compound; symmetry; theory; result
Mg₂Pt₄Si₃; Cmce, No. 64; r2SCAN; "abs. cross section per particle volume (small sphere in water, 400–700 nm) 21 μm²/μm³; abs. cross section per particle volume (small sphere in water, 700–1350 nm) 5.2 μm²/μm³"
Ag₂GeS₃; Cc, No. 9; r2SCAN; second-order elastic constant C46 -4.3 GPa
Sr₄SbPBr₂; P2/m, No. 10; r2SCAN+rVV10; V/N 33.8 Å3/atom
YZrAu₂; Amm2, No. 38; r2SCAN; "reflectance at 450 nm 44 %; reflectance at 550 nm 54 %; reflectance at 633 nm 55 %; reflectance at 650 nm 55 %"
Ti₂SbP; P6₃/mmc, No. 194; r2SCAN; product of resistivity and electron mean free path along the least favourable axis 36.2 ×10⁻¹⁶ Ω m²
BaIr2GaAs; I4mm; r2SCAN; "real part of the dielectric function at 633 nm 3.4; imaginary part of the dielectric constant at a wavelength of 633 nm 14"
phi-AgIn₂; I4/mcm, No. 140; r2SCAN; "4d-projected electron count per Ag site in the occupied bands 9.7; occupied Ag 4d band center relative to the Fermi level -5.46 eV; 5s-projected electron count per In site in the occupied bands 1.3; occupied In 5s band center relative to the Fermi level -4.93 eV; 5p-projected electron count per In site in the occupied bands 1.9; occupied In 5p band center relative to the Fermi level -3.39 eV"
BaRhGa; P4/nmm, No. 129; r2SCAN+rVV10; "CIE L* 74; a* coordinate in CIELAB color space 2; colour coordinate b* -6; chroma in the CIE L*a*b* colour space 6"
YZrS; P4/nmm; r2SCAN; "logarithmic derivative of the magnetic moment with respect to volume 3.09; B 87.4 GPa"
Rh2In; Pnma; r2SCAN; "principal EFG component Vzz at the In site 4.72 ×10²¹ V/m²; quadrupole asymmetry parameter for indium 0.55; abs(CQ) for In 88.1 MHz; highest nuclear quadrupole resonance frequency of indium 14.3 MHz"
Sr₃SnRuO₇; I4mm, No. 107; r2SCAN; "PDOS(EF) of strontium 4d orbitals per eV per atom of Sr 0.025; PDOS(EF) of tin 5s orbitals per eV per atom of Sn 0.001; PDOS(EF) of tin 5p orbitals per eV per atom of Sn 0.003; PDOS(EF) of ruthenium 4d orbitals per eV per atom of Ru 1.48; PDOS(EF) of oxygen 2p orbitals per eV per atom of O 0.094"
Sn₃Te₂S; C2/c, No. 15; r2SCAN+rVV10; "5s-projected electron count per Sn site in the occupied bands 1.9; occupied Sn 5s band center relative to the Fermi level -6.58 eV; 5p-projected electron count per Sn site in the occupied bands 1.9; 5s-projected electron count per Te site in the occupied bands 1.8; occupied Te 5s band center relative to the Fermi level -11.87 eV; 5p-projected electron count per Te site in the occupied bands 4.3"
Sc₂O₂S; P6₃/mmc, No. 194; r2SCAN; "shear modulus 74.9 GPa; tensile modulus 193 GPa; Poisson coefficient 0.29; theoretical density 3.78 g/cm3; B 151 GPa; universal anisotropy 0.10"
C₉H₁₆CuN₂O₇; P-1, No. 2; HSE06; calculated smallest valence-to-conduction band separation at the same k-point 4.52 eV
RbOsH₂Br₈; P-1, No. 2; HSE06; calculated VBM–CBM gap 1.61 eV
CsPbNpO6; Imma; r2SCAN; formation energy per atom -2.01 eV atom⁻¹